Simulation summary

SevenNet-0 (machine-learned potential) run on Li₂NbO₆Ta [Amm2, No. 38], at 5 GPa finished: V/N = 14 Å³ per atom
DFT-LDA run on L21 AlFe₂V finished: V/N = 11 Å³ per atom
DFT (PBE) run on Ba₂HfO₄ [I4/mmm, No. 139] finished: V/N = 17 Å³ per atom
DFT (PBE) run on Ba₂NbO₆Sn [P4/mmm, No. 123] finished: V/N = 15 Å³ per atom
DFT-LDA run on CSTl₂V [P6̄m2, No. 187], spin polarization neglected finished: V/N = 19 Å³ per atom
DFT (PBEsol) run on Ag₃Ni₃Sn₂ [Pm, No. 6] finished: V/N = 17 Å³ per atom
DFT-LDA run on AlGa₄P₂Sb₃ [R3m, No. 160] finished: V/N = 25 Å³ per atom
MACE-MPA-0 (machine-learned potential) run on C₅Pb₂Sn₃ [C2, No. 5] finished: V/N = 17 Å³ per atom
MACE-MPA-0 (machine-learned potential) run on Ge₂O₆TaTi [P4/mmm, No. 123] finished: V/N = 13 Å³ per atom
DFT (PBEsol) run on BaBiFeO₆Sr [F4̄3m, No. 216], at 6 GPa (remark: not the ground state) finished: V/N = 13 Å³ per atom
rigid-ion Morse (force field) run on SnSiO4 [P2], -1.6% biaxial strain in the (100) plane finished: V/N = 14 Å³ per atom
SevenNet-l3i5 (machine-learned potential) run on AlNbCSi [R3m] (remark: doubtful: it relaxed to a cell whose proportions differ from the given one's by over 8%) finished: V/N = 13 Å³ per atom
DFT (PBEsol) run on C₂N₃Nb₅ [R3̄m, No. 166], at 8 GPa finished: V/N = 10 Å³ per atom
PET-OMat-S (machine-learned potential) run on HfMo₂N₃ [P6₃/mmc, No. 194] finished: V/N = 11 Å³ per atom
MACE-MPA-0 (machine-learned potential) run on ZrWAg2S4 [P3m1], at 1 GPa finished: V/N = 19 Å³ per atom
r2SCAN meta-GGA run on GaIn₃Mg₂O₈ [R3̄m, No. 166] finished: V/N = 12 Å³ per atom